First-principles data

Q: What does PET-OMAD-S (machine-learned potential) give for a ZrTiN2(11-20) slab (space group R-3m, #166) (7.8 Å film)?
A: The γ_surf is 2.8 J/m².

Q: What does DFT (PBEsol) give for HfSiO4 (space group F-43m, #216)?
A: The a-axis length is 8.246 Å.

Task: estimate the DFT (PBE) result for Ni substituting for Fe in C15 LuFe2 (space group Fd-3m) (1 in 16).
Answer: density of states N(E) averaged over approximately E_F ± 0.4 eV 0.922 states/eV per atom, spin polarization ratio near the Fermi energy -18.53 %, net spin magnetization integrated over the cell 25.41 Bohr magnetons and maximum site-projected spin moment 1.957 Bohr magnetons

Q: What does DFT (r2SCAN) give for the neutral O interstitial in MoN (space group P3m1, #156) (36-atom cell, Mo-rich) (remark: doubtful: it includes the strain energy of another functional's geometry)?
A: The ΔE_f is 4.2 eV.